{"formula": "MgMoF6", "sg": "P-31c", "case": "Fe substituting for Mo, 1 in 6", "xc": "DFT-r2SCAN", "total spin magnetic moment of the cell [μB]": 14, "maximum atom-resolved spin moment [μB]": 4.206}
{"formula": "Ba2CN2Br2", "sg": "#12", "case": "S atom occupying a Br lattice site, sublattice concentration 1/8", "xc": "DFT-PBEsol", "total spin magnetic moment of the cell [μB]": 1, "maximum atom-resolved spin moment [μB]": 0.458}
{"formula": "Ga2Al3BN6", "sg": "#146", "case": "Fe atom occupying a Ga lattice site (site 2 of 2), sublattice concentration 1/8", "xc": "PBEsol+U", "total spin magnetic moment of the cell [μB]": 5.001, "maximum atom-resolved spin moment [μB]": 4.026}
{"formula": "V3CoGaSe8", "sg": "R3m", "case": "As substituting for Se (next to 1 Ga and 3 V), 1 in 16", "xc": "DFT-HSE06", "total spin magnetic moment of the cell [μB]": 7.049, "maximum atom-resolved spin moment [μB]": 1.520}
{"formula": "Cd4MnSe4Te", "sg": "#82", "case": "I atom occupying a Te lattice site, sublattice concentration 1/4", "xc": "HSE06+SOC", "remark": "doubtful: the k-mesh, or the interpolation on it, may be too coarse", "total spin magnetic moment of the cell [μB]": 20.99}
{"formula": "SrTeO3", "sg": "#14", "case": "Ga atom occupying a Te lattice site, sublattice concentration 1/8", "xc": "DFT-r2SCAN", "total spin magnetic moment of the cell [μB]": 1, "maximum atom-resolved spin moment [μB]": 0.222}
{"formula": "ordered Sc0.5Al0.5N", "sg": "#26", "case": "Fe atom occupying an Al lattice site, sublattice concentration 1/8", "xc": "DFT-PBEsol", "total spin magnetic moment of the cell [μB]": 5, "maximum atom-resolved spin moment [μB]": 3.422}
{"formula": "TiAl3-type VPd3", "case": "Ta atom occupying a vanadium lattice site, sublattice concentration 1/8", "xc": "TASK", "remark": "doubtful", "total spin magnetic moment of the cell [μB]": 14.11}
{"formula": "MgAl2O4 spinel", "sg": "#227", "case": "Cu atom occupying a Mg lattice site, sublattice concentration 1/8", "xc": "DFT-r2SCAN", "total spin magnetic moment of the cell [μB]": 1}
{"formula": "CsSrF3", "sg": "Pm-3m", "case": "S substituting for F, 1 in 21", "xc": "DFT-r2SCAN", "total spin magnetic moment of the cell [μB]": 1}
{"formula": "LiCaMgSiN3", "sg": "#12", "case": "S atom occupying a N lattice site (4-fold site), sublattice concentration 1/12", "xc": "DFT-PBEsol", "remark": "doubtful", "total spin magnetic moment of the cell [μB]": 0.083, "maximum atom-resolved spin moment [μB]": 0.006}
{"formula": "RbK2TeH", "sg": "#123", "case": "As atom occupying a Te lattice site, sublattice concentration 1/8", "xc": "DFT-r2SCAN", "total spin magnetic moment of the cell [μB]": 1, "maximum atom-resolved spin moment [μB]": 0.735}
{"formula": "CaTiO3", "sg": "#148", "case": "F atom occupying an O lattice site, sublattice concentration 1/24", "xc": "DFT-PBEsol", "total spin magnetic moment of the cell [μB]": 1, "maximum atom-resolved spin moment [μB]": 0.302}
{"formula": "3R-YCuO2", "case": "Sn atom occupying an Y lattice site, sublattice concentration 1/7", "xc": "r2SCAN+SOC", "total spin magnetic moment of the cell [μB]": 1, "maximum atom-resolved spin moment [μB]": 0.305, "magnitude of the largest atomic orbital magnetic moment [μB]": 0.000}
{"formula": "Mg2HfTiN4", "sg": "#10", "case": "neutral Mg monovacancy (site 1 of 2), 32-atom simulation cell", "xc": "DFT-PBEsol", "remark": "doubtful", "total spin magnetic moment of the cell [μB]": 0.142, "maximum atom-resolved spin moment [μB]": 0.017}
{"formula": "Sr3Ga3Ge2TaO14", "sg": "#150", "case": "In atom occupying a Ge lattice site, sublattice concentration 1/4", "xc": "AM05", "total spin magnetic moment of the cell [μB]": 1, "maximum atom-resolved spin moment [μB]": 0.299}
{"formula": "CdZn6Se3Te4", "sg": "#8", "case": "Bi atom occupying a Te lattice site (site 2 of 4), sublattice concentration 1/12", "xc": "mBEEF", "remark": "doubtful: the moment doesn't fit the electron count, so bands are partly filled on this k-mesh", "total spin magnetic moment of the cell [μB]": 0.556, "maximum atom-resolved spin moment [μB]": 0.126}
{"formula": "Cs2CoS2F", "sg": "#164", "case": "Ba atom occupying a Cs lattice site, sublattice concentration 1/8", "xc": "DFT-r2SCAN", "total spin magnetic moment of the cell [μB]": 3, "maximum atom-resolved spin moment [μB]": 2.524}
{"formula": "Ac3O4I", "sg": "P4/mmm", "case": "Te substituting for I, 1 in 4", "xc": "r2SCAN+D3(BJ)-ATM", "total spin magnetic moment of the cell [μB]": 1, "maximum atom-resolved spin moment [μB]": 0.428}
{"formula": "Mg3Cd3S5Se", "sg": "#6", "case": "neutral Mg monovacancy (site 1 of 3), 24-atom simulation cell", "xc": "DFT-HSE06", "remark": "doubtful", "total spin magnetic moment of the cell [μB]": 2}
{"formula": "Ba5Nb4O15", "sg": "P-3m1", "case": "Li substituting for Nb (3-fold site), 1 in 4", "xc": "DFT-r2SCAN", "total spin magnetic moment of the cell [μB]": 2, "maximum atom-resolved spin moment [μB]": 0.606}
{"formula": "YInO3", "sg": "P63cm", "case": "Sr substituting for Y (site 2 of 2), 1 in 6", "xc": "DFT-PBEsol", "total spin magnetic moment of the cell [μB]": 1, "maximum atom-resolved spin moment [μB]": 0.085}
{"formula": "P2S5", "sg": "#15", "case": "Si atom occupying a P lattice site, sublattice concentration 1/8", "xc": "rVV10", "remark": "doubtful", "total spin magnetic moment of the cell [μB]": 0.365, "maximum atom-resolved spin moment [μB]": 0.121}
{"formula": "CaAl2O4", "sg": "#11", "case": "P atom occupying an O lattice site (site 2 of 4), doped with 12.5% phosphorus", "xc": "B3PW91", "remark": "doubtful", "total spin magnetic moment of the cell [μB]": 0.333, "maximum atom-resolved spin moment [μB]": 0.115}
{"formula": "In2Ga2Al3N7", "sg": "#160", "case": "neutral In monovacancy (site 1 of 2), 42-atom simulation cell", "xc": "MVS", "total spin magnetic moment of the cell [μB]": 2.938, "maximum atom-resolved spin moment [μB]": 0.520}
{"formula": "Sc2In3N5", "sg": "R3m", "case": "neutral Sc vacancy (site 2 of 2), 30-atom cell", "xc": "DFT-r2SCAN", "total spin magnetic moment of the cell [μB]": 3, "maximum atom-resolved spin moment [μB]": 0.732}
{"formula": "BaLa2O4", "sg": "#63", "case": "P atom occupying an O lattice site (next to 2 Ba and 2 La), doped with 12.5% phosphorus", "xc": "DFT-PBEsol", "remark": "doubtful", "total spin magnetic moment of the cell [μB]": 0.143, "maximum atom-resolved spin moment [μB]": 0.093}
{"formula": "LiHg2TlS4", "sg": "I-42m", "case": "Au substituting for Hg, 1 in 8", "xc": "DFT-PBEsol", "remark": "doubtful", "total spin magnetic moment of the cell [μB]": 0.328, "maximum atom-resolved spin moment [μB]": 0.078}
{"formula": "Cu2InAlO4", "sg": "Pmma", "case": "neutral Cu-on-In antisite, 32-atom cell", "xc": "DFT-PBEsol", "remark": "doubtful: the moment doesn't fit the electron count, so bands are partly filled on this k-mesh", "total spin magnetic moment of the cell [μB]": 1.655, "maximum atom-resolved spin moment [μB]": 0.661}
{"formula": "La2MoO6", "sg": "I41/acd", "case": "Pt substituting for Mo, 1 in 4", "xc": "r2SCAN+rVV10", "total spin magnetic moment of the cell [μB]": 2, "maximum atom-resolved spin moment [μB]": 0.570}
{"formula": "reidite (ZrSiO4)", "case": "Fe atom occupying a Zr lattice site, sublattice concentration 1/8", "xc": "DFT-r2SCAN", "total spin magnetic moment of the cell [μB]": 6, "maximum atom-resolved spin moment [μB]": 4.155}
{"formula": "RuTlF6", "sg": "R-3", "case": "Ti substituting for Ru, 1 in 4", "xc": "DFT-r2SCAN", "total spin magnetic moment of the cell [μB]": 8, "maximum atom-resolved spin moment [μB]": 1.777}